Computed values

The (10-10) surface plane of TiHfGe in #189 (film 12.1 angstroms in thickness) was studied in r2SCAN, where its work function equals 3.9 eV.
Within HSE06, the (11-20) surface plane of Al3InAs4 in #156 (film 10.2 angstroms in thickness) is found to have an ionization potential of 5.7 eV.
Mo3WSe7Te in #6 was studied in r2SCAN+D3(BJ), where its lattice constant a equals 5.761 Å, its lattice constant b equals 3.328 Å and its lattice constant c equals 13.23 Å.
Within r2SCAN, Rh5Ir4 in #139 is found to have a volume of 14 Å³/atom.